First-principles data

Calculations on CoLa2O6Rh [C2/m, No. 12] with r2SCAN+U yield a net magnetization of 0.40 Bohr magnetons per atom.